Computed values

Q: What does r2SCAN give for gold cyanide in No. 183?
A: The calculated Kane energy of the transition across the least direct gap is 3.65 eV and the calculated height of the onset of absorption above the band gap is 0.38 eV.

Q: What does r2SCAN+rVV10 give for Br3 Ge1 Li1 in No. 148 (gap: G0W0, wavelength: 589, thickness: 500)?
A: The calculated Kane energy of the transition across the least direct gap is 1.02 eV.

Q: What does r2SCAN give for Ba1 Ca1 Si1 in No. 129?
A: The calculated Kane energy of the transition across the least direct gap is 1.63 eV and the calculated height of the onset of absorption above the band gap is 0.04 eV.

Q: What does r2SCAN+rVV10 give for In2ZrCl6 in Fm-3m (gap: HSE06, wavelength: 589, thickness: 500)?
A: The calculated Kane energy of the transition across the least direct gap is 0.00 eV.

Task: estimate the r2SCAN+rVV10 result for Mg2 P2 Se6 in No. 148.
Answer: calculated Kane energy of the transition across the least direct gap 0.00 eV and calculated height of the onset of absorption above the band gap 0.46 eV

Task: estimate the r2SCAN result for Mg1 Na2 Si1 in No. 194.
Answer: calculated Kane energy of the transition across the least direct gap 4.26 eV and calculated height of the onset of absorption above the band gap 0.51 eV

Task: estimate the r2SCAN+rVV10 result for β-CsSiH3.
Answer: calculated Kane energy of the transition across the least direct gap 1.06 eV and calculated height of the onset of absorption above the band gap 0.23 eV

Q: What does r2SCAN give for O7 Sn2 Ta2 in No. 9?
A: The calculated Kane energy of the transition across the least direct gap is 0.33 eV.